r²SCAN+rVV10 run on alpha-AlF3 (01-12) slab with one surplus AlF3 formula unit on the surface, reaction Al* + F* + HCl(g) → AlCl* + HF(g) at the added Al atom (originally bonded to 5 F), simulation cell with a 1.92 nm² cross-section parallel to the surface (remark: not checked against measurements) finished: reaction energy of ligand uptake = 0.32 eV
rev-vdW-DF2//r²SCAN+rVV10 run on Br/NiAl(110) with 8.7 Br atoms nm⁻² adsorbed on the originally clean surface, simulation cell with a 0.92 nm² cross-section parallel to the surface (remark: r2SCAN+rVV10 missed its lab check on level shifts) finished: work function Φ = 4.78 eV, Φ(modified) − Φ(unmodified) = -0.11 eV